Calculated properties

At the LAK on r2SCAN geometries level, an O atom (bonded to 3 In and 1 Zn; 2.80 Å from the defect) at an O vacancy holding two H (charge 0; as two H on metals; the missing O was bonded to 2 Ga and 1 Zn; nearest metals Ga at 1.7 Å, Ga at 1.9 Å, Zn at 2.0 Å, Zn at 3.8 Å and In at 3.9 Å) in amorphous InGaZnO4 (remark: such values missed their lab check; a learned potential made the glass) shows a C_Q (e²qQ/h) of ¹⁷O of -1.59 MHz.
At the transition-state theory on optB88-vdW//r2SCAN+rVV10 level, the reaction HfI4 → HfI3* + I* at a full inhibitor layer of acetylacetone (enol) (bound by Hacac → C5H7O2* + ½ H2; 2.5 per nm²) on bare Ru(0001) (1.57 nm² cell, gas at 10 Pa) (remark: not checked against measurements; from a constrained structure, not a true saddle; the inhibitors move aside, over an unknown barrier; with estimated vibrations) shows a log10 of the one-way (forward) rate per site in s⁻¹ at 250 °C, with no reverse reaction of 3.9.
At the HSE level, a vacancy of Si next to interstitial H in alpha-quartz SiO2 [P3221] (charge +1, spin 1, about C1 symmetry, nucleus: Si with 4 O at 1.57 to 1.80 Å, part of the defect, 3.48 Å from the atom with the most spin) shows a net unpaired spin inside the atomic Voronoi polyhedron of 0.001 electrons.
At the HISS level, interstitial O in amorphous In-Zn oxide (In:Zn = 1:3) (at a site where it rests at charge 0 as a peroxide ion, with O bonded to Zn at 2.12 Å, In at 2.16 Å, and O bonded to Zn at 1.99 Å, Zn at 2.04 Å, Zn at 2.13 Å, Fermi level at the conduction band minimum, against ½O2) (remark: a learned potential made the glass; not checked against measurements, and a related check on crystals missed; one site in one model) shows an energy of formation for charge state 0 of 0.62 eV and an energy of formation for charge state -2 of -1.41 eV.
At the RPBE//rev-vdW-DF2 level, BHOH adsorbed on Mo(111) (remark: the same calculation in rev-vdW-DF2 missed its lab check) shows a ΔE_f (vs. BH₃(g), H₂O(g), H₂(g)) of -2.26 eV.
At the RPBE-D3//r2SCAN+rVV10 level, trisilylamine adsorbed on fluorinated monoclinic HfO2(001), with 7.6 bridging F per nm² (coverage 0.95 per nm², reacted: split into Si2NH6 (on Hf) and SiH3 (on O), 1 Si-N bond opened) (remark: not checked against measurements; one of several forms of this termination; the surface is metastable, as it has a lower form; other products may be lower) shows a reactive adsorption energy from the gas (negative if exothermic) of -0.71 eV.
At the HSE06+D3(BJ)//r2SCAN+rVV10 level, Ni_2 on Si(100)-(2×1) fully terminated by H at one H per dimer atom (putative ground state, reactive adsorption included) (remark: the same calculation in r2SCAN+rVV10 missed its lab check; an atom lies within the surface; it reacts with the surface, and a lower structure may well be missing) shows a binding energy per atom relative to isolated adatoms (positive = bound) of -0.03 eV and a cluster binding energy per atom with respect to atoms in vacuum (> 0 if bound) of 3.33 eV.
According to HSE, CsCl-type OsZr (structure optimized with r2SCAN) has a ρ₀ × λ, isotropic constant electron mean free path of 23.9 ×10⁻¹⁶ Ω m².
According to r2SCAN+rVV10, the (112̄0) 180° domain wall in wurtzite AlP (a-plane (armchair) inversion domain boundary, +3% basal-plane biaxial strain) (remark: this method missed its lab check) has an expansion perpendicular to the domain wall of 7 pm.
According to ωB97M-V/SMD//B3LYP-D4 with no outer waters, the aqueous conversion of [TiCl3(OH)(H2O)2] (distorted octahedral, singlet) to [TiCl3(OH)(H2O)] (trigonal bipyramidal, singlet) (balanced by liquid water) (remark: not checked against measurements) has a ΔG°(25 °C) of 23.4 kJ/mol.